Calculations on Cd2Fe2O7 in Fd-3m with r2SCAN+U yield an E_f of -1.1 eV/atom.
With r2SCAN+U, we obtain for NiInF6 in P-1 an E_f of -2.3 eV/atom.
With r2SCAN+rVV10, we obtain for Ag3TcBr7 in Cm an E_f of -0.4 eV/atom.
With r2SCAN+rVV10, we obtain for rhombohedral KCmS₂ in R-3m an E_f of -2.1 eV/atom.